DFT results

At the ωB97M-V/SMD//B3LYP-D4 with no outer waters level, [TiCl(OH)2(H2O)3](aq) (octahedral, doublet) shows a Ti-Cl bond order (Wiberg) of 0.42, a minimum Ti–OH Wiberg bond order of 0.70, a largest Ti–hydroxide Wiberg bond order of 0.88, a lowest Wiberg index between titanium and an aqua ligand of 0.23 and a max. WBI(Ti–OH2) of 0.31.